Calculated properties

rock-salt-structured MgO with Mg-site Be substitution (2 in 16 f.u.) (+1% biaxially strained (111) film modeled by one SQS, P1 space group, pseudocubic axes ordered a ≤ b ≤ c) was studied in PBEsol on r2SCAN+rVV10 geometries (remark: not checked against measurements), where its mean Born effective charge of Be along a equals 1.90 e, its mean Born effective charge of Be along b equals 1.90 e, its mean Born effective charge of Be along c equals 1.95 e, its mean Born effective charge of Mg along a equals 1.97 e, its mean Born effective charge of Mg along b equals 1.97 e and its mean Born effective charge of Mg along c equals 1.97 e.